Calculated properties

According to DFT (LDA), Sc2TiZnN (P4/mmm) (-1.5% [001] uniaxial strain) has a N(E) within ~0.2 eV of E_F of 0.550 states/eV per atom, an E(ε) − E(0) of 3.372 meV atom⁻¹ and a uniaxial stress (+ tensile, − compressive) of -4.639 GPa.
At the DFT-r2SCAN level, Fe2CoB2 (Immm) (external pressure of 15 GPa) shows a net magnetic moment μ of 1.00 μB per atom.
At the DFT-r2SCAN level, CoCu3 (Cmmm) shows a μ_orb of the most magnetic element of 0.089 μ_B, a Voigt-Reuss-Hill Poisson ratio ν_VRH of 0.339, a polycrystalline longitudinal sound velocity of 5.177 km s⁻¹, a transverse wave speed c_T in a polycrystalline solid of 2.553 km s⁻¹ and a Debye temperature from elastic constants of 378.7 K.
According to sX-LDA, MgCdGe2O4 (Pmm2) has a calculated direct gap E_g,dir of 0.894 eV and a median optical excitation energy of 3.980 eV.
According to DFT-PBEsol, Gd3O2F4 (I4/mmm) has an atomic volume of 13.1 A^3/atom.
According to AM05+U, La4SnPTe2 (P2/m) has a calculated electronic band gap of 0.00 eV.
At the DFT-HSE06 level, SrAg2Sn2 (P4/nmm) shows a formation energy from the elements of -0.34 eV per atom.
According to PBEsol+DMFT, TaIrCoZn (F-43m) has a calculated electronic band gap of 0.00 eV.